Compound; Symmetry; Case; Functional; Remark; WF [eV]
(11-20) rhombohedral PtAg2Cu3 surface; R3m, #160; slab thickness = 8.1 Å; PBEsol; -; 4.6
(10-10) hexagonal Y3IrNi2Al3 surface; P-62m, #189; slab thickness = 18.1 Å; r2SCAN-L; -; 3.0
(311) cubic RuRh3 surface; Pm-3m, #221; slab thickness = 9.1 Å; r2SCAN+SOC; -; 4.8
HfAgGe2; P4/nmm; (100) surface, 3.8 Å film; PBEsol; -; 4.5
BaCu2Al; -; (10-10)-oriented film, ca. 7 Å thick, in the ordered crystal's own setting; HSE06; -; 3.1
(110) tetragonal Mg3Zn2Sn surface; P4/mmm, #123; slab thickness = 4.7 Å; r2SCAN+SOC; -; 3.8
(100) orthorhombic Hf3Zr2Mn surface; Cmmm, #65; slab thickness = 7.3 Å; PBEsol; -; 4.2
LaRhGeO; P4/nmm; (100) surface, 4.1 Å film; PBEsol; doubtful; 4.2